First-principles data

* half-Heusler TbNiSb, interstitial H: DFT-r2SCAN (remark: 4f moments left out) H binding energy (one added atom) -0.72 eV, ΔV on adding one H atom 5.9 Å³, net spin moment change of the simulation cell after inserting one hydrogen atom 0.00 μ_B
* BaTi2Al20 (Fd-3m): DFT-r2SCAN density ρ 3.20 g/cm³, energy above the convex hull of competing phases 39 meV/atom, cohesive energy (E_coh) 3.79 eV atom⁻¹, total density of states (TDOS) at EF 0.29 per eV per atom
* Hf3Ta (Fm-3m): DFT-r2SCAN highest magnetic moment on any atom 0.83 μ_B, μ_0M_s 0.02 T, magnitude of the spin polarisation of the Fermi-level density of states 38 %
* Th3N3Te2 (I4/mmm): r2SCAN+rVV10 calculated band-gap energy 0.8 eV
* Pt2TlSb (11-20) (P-6m2): r2SCAN+rVV10 WF 4.6 eV
* K4In2O3 (C2/m): optB86b-vdW magnetization M 0.0 μ_B/atom
* germanous oxide (Pnma): DFT-HSE06 calculated smallest direct gap 2.36 eV
* Ge, doped with 10^19 cm⁻³ Ga, grown at 1200 °C: r2SCAN (remark: an upper limit) log10 of the compensating charge density in cm⁻³ 12
* K3RhCl6 (P2_1/c): DFT-r2SCAN cell volume per atom 28 Å^3/atom
* norsethite barium magnesium carbonate (R-3c): HSE06+D3 calculated smallest direct gap 6.36 eV, density ρ 3.90 g/cm³, energy above the convex hull of competing phases 0 meV/atom [measured: BaMg(CO3)2 (norsethite): density = 3.837 g/cm³]
* Pd3US4 (211) (Pm-3n): r2SCAN+rVV10 WF 5.0 eV
* Lu5Ni2Sn (I4/mcm): DFT-r2SCAN cell volume per atom 23 Å^3/atom
* Mg-doped (10^15 cm⁻³) GaN alloyed with 5% AlN and grown at 710 °C with an anion share of 1: HSE (33% exact exchange) acceptor level EA 0.483 eV
* zinc-blende SiC(111) (Si face, θ_F = ⅔ ML, θ_Br = ⅓ ML) under an applied strain of +2.5%: LDA (remark: counted from the hydrogen-terminated face) surface stress change Δτ -0.261 N/m
* Zr4Te3 (C2/m): r2SCAN+rVV10 density ρ 6.75 g/cm³, energy above the convex hull of competing phases 39 meV/atom, cohesive energy (E_coh) 5.40 eV atom⁻¹, total density of states (TDOS) at EF 0.67 per eV per atom
* L21 Pd2ZrIn: DFT-r2SCAN cell volume per atom 18 Å^3/atom